{"compound": "TiC (titanium carbide)", "space_group": "Fm-3m, #225", "system": "N trapped at a vacancy of Ti, N next to 5 Ti, host C displaced off the lattice sites", "method": "DFT-r2SCAN", "shortest N-Ti interatomic distance [Å]": 2.04, "distance from N to the nearest ideal C lattice site (vacant) [Å]": 0.17, "separation between the nitrogen atom and the closest vacant titanium lattice site [Å]": 2.3}